Calculated properties

Formula; Symmetry; Functional; Remark; B0 [GPa]
LiHgI₃; C2/m; PBEsol; -; 16
NbNi; P4/nmm; HISS; -; 223
SrSn2N2; R-3m; vdW-DF2; -; 30
Ta2MnVPt4; Cmmm; HSE06; -; 226
Pt3Tl; Pm-3m; optPBE-vdW; -; 171
Sn₂GeSi₆C; Cm; PET-MAD-S 1.6 (machine-learned potential); -; 82
Co₂AlGe₂; P3̄m1; PET-OMat-S (machine-learned potential); -; 141
Zr₃WN₄; Pmm2; PBEsol; -; 293
Li2ReBr4Cl2; P-1; rVV10; not the ground state; 19
Pt₅RuGe₂Si; Amm2; PBEsol; -; 215
NbMo₅Pt₂; P4̄m2; PBEsol; -; 276
TaAgGa2; P4/mmm; PBEsol; -; 149
Ca₂LaAl₉; R3̄m; PBEsol; -; 67
CdHgZnSe3; Cc; Stillinger-Weber (force field); -; 56
CsInBiH; P3m1; PBEsol; -; 20
BiSbO₃; Pna2₁; PBEsol; -; 27
CaLa₂Zn; P4mm; PBEsol; -; 29
Y₂CuNi; P4/mmm; PBEsol; -; 85
Fr₄AuBr₃; Cmmm; PBEsol; -; 12
Sc₂HfNbO; P4/mmm; CHGNet 0.3.0 (machine-learned potential); -; 103
Co₂Al₂PbSi; Imma; MACE-MPA-0 (machine-learned potential); -; 104
Ta₂NbB₄; Immm; PBEsol; -; 304
Hf₄PtCu; P4/mmm; PBEsol; -; 146
ScIn₂AlN₄; R3m; MACE-MPA-0 (machine-learned potential); -; 190